Formula, Space group, System, Method, Volume per atom [Å^3/atom]
BaH2GeO4, I-42d, at 6 GPa, r²SCAN, 11.9